Simulation summary

formula	space group	case	theory	remark	result
InMnVF6(11-20) surface	P312	film thickness 5.5 Å	r2SCAN+rVV10	-	net spin moment 0.78 μB/atom
YZr2Zn9	R-3m	-	rev-vdW-DF2	-	density of states within about 0.4 eV of the Fermi energy 0.674 states/eV per atom
TaN	I41md	-	HSE06	-	computed minimum direct band gap 1.432 eV
PbTiO3(010) surface	C2/m	film thickness 7.6 Å	SOGGA	-	conduction band minimum below the vacuum level 2.54 eV
Ag3Cu	-	(110)-oriented film, ~8 Å slab cut parallel to {100} of the cubic parent structure, with Au occupying the outermost Ag sites	r2SCAN	-	WF 4.82 eV
Mg3CdPt6Si2	R3m	-	N12	doubtful: it includes the strain energy of another functional's geometry	Mg2Pt3Si–Cd2Pt3Si mixing energy (R-3m endmembers as reference) -4.663 meV/atom
CaPdAlSi2	I-4m2	-	r2SCAN	-	a-axis lattice constant 4.084 Å; lattice constant c 10.52 Å
Sc6SiSe3S2	C2/m	bismuth substitutional on scandium (BiSc) (site 2 of 2), 1-in-18 replacement	r2SCAN	-	energy of substitution 4.52 eV
Cs2TiClBr5	I4mm	(100) surface, 3.7 Å film	HISS+SOC	-	computed bandgap energy 3.48 eV
Ru2CuAl3	Cmmm	(010) surface, 18.7 Å film	vdW-DF-cx	-	computed bandgap energy 0.00 eV
Hf3Mn2Fe(110) surface	P4/mmm	film thickness 8.8 Å	WC	doubtful: it includes the strain energy of another functional's geometry	E_surf 2.44 J/m2
Cd4AlGa3As4S4	R3m	-	PBEsol	-	bulk modulus K 65 GPa
BeHg3Te4	Amm2	-	mBEEF	-	formation enthalpy -0.25 eV atom⁻¹
As2OS2	C2/m	-	LDA	-	computed bandgap energy 1.22 eV
In3AlAs2Sb2	Pm	mercury substitutional on indium (HgIn) (site 3 of 3), 1-in-12 replacement	r2SCAN	-	computed electronic gap between occupied and empty levels 0.000 eV
MgAg8Sn2	C2/m	(110) surface, 3.9 Å film	HSE06	-	density of states within about 0.2 eV of the Fermi energy 0.346 states/eV per atom
KCr5S8	C2/m	neutral S vacancy (site 2 of 4), 28-atom cell	r2SCAN	not the ground state	total spin magnetic moment of the cell 30 Bohr magnetons; max. atomic spin moment ms 2.936 Bohr magnetons
K2NiF4-type Ca2SiO4(100) surface	I4/mmm	film thickness 3.6 Å	r2SCAN	-	ionisation energy 4.54 eV
Au6CuAl2	Fmmm	germanium substitutional on aluminum (GeAl), 1-in-6 replacement	r2SCAN+SOC	-	density of states within about 0.4 eV of the Fermi energy 0.292 states/eV per atom
ZrTi4Pt3Si8	Pm	palladium substitutional on platinum (PdPt) (site 2 of 3), 1-in-6 replacement	PBEsol	-	energy of substitution 0.12 eV
AuCu14Al	Amm2	neutral Cu vacancy (site 2 of 7), 48-atom cell, from the pure elements	r2SCAN+SOC	doubtful: it includes the strain energy of another functional's geometry	formation energy 1.33 eV
PoSe3	Im-3m	-	HSE06	-	density of states within about 0.4 eV of the Fermi energy 0.537 states/eV per atom; largest normal-mode wavenumber at the simulation cell's Brillouin-zone center 159.6 cm-1
NiGaF6	R-3	(10-10) surface, 5.6 Å film	PET-OMat-S (machine-learned potential)	-	E_surf 0.55 J/m2
Th3P4-type Pa3As4	-	silicon substitutional on arsenic (SiAs), 1-in-16 replacement	r2SCAN	-	a-axis lattice constant 8.557 Å; average distance from the impurity site to the 9 nearest atoms 3.027 Å; per-atom volume change ΔV/V0 -0.190 %
PtS	P42/m	tungsten substitutional on platinum (WPt) (site 3 of 3), 1-in-16 replacement	MACE-MPA-0 (machine-learned potential)	-	energy of substitution 1.81 eV
Ru3RhCo5	Fmm2	-	r2SCAN	-	mean separation ⟨d⟩ between ruthenium and its 12 closest neighbors 2.603 Å
Ni7SiAl8	I4/mmm	near pair	LDA	-	density of states within about 0.4 eV of the Fermi energy 0.327 states/eV per atom
Rb2PdH2	I4/mmm	-	r2SCAN	-	harmonic mean of the directional hole effective masses 1.937 m_e
TaIrSi	Pnma	-	LDA	-	density of states within about 0.4 eV of the Fermi energy 0.327 states/eV per atom
CsZnBr3(001) surface	C2/m	film thickness 11.6 Å	PBEsol	-	conduction band minimum below the vacuum level 2.38 eV
Chevrel phase CaMo6S8	-	chlorine substitutional on sulfur (ClS) (next to 1 Ca and 3 Mo), 1-in-16 replacement	r2SCAN	-	density of states within about 0.4 eV of the Fermi energy 0.462 states/eV per atom
RuIr3Co	-	(001)-oriented film, thickness: approx. 10 Å, indexing: ordered cell, substitution: Rh for outermost Ir	PBEsol	-	density of states within about 0.2 eV of the Fermi energy 1.272 states/eV per atom; spin polarisation near the Fermi level 0.61 %; max. atomic spin moment ms 1.319 Bohr magnetons